First-principles data

SrAl₂As₂ (P6₃/mmc) / HSE06 / calculated smallest direct gap 1.364 eV